Computed values

We ran r²SCAN on ZrHfCaBaO₆ in #82 (remark: doubtful: the cell and its end members may not have kept one structure) and found that its energy of mixing from BaCaZr2O6 and BaCaHf2O6 in the I-42m structure is 0.198 meV/atom.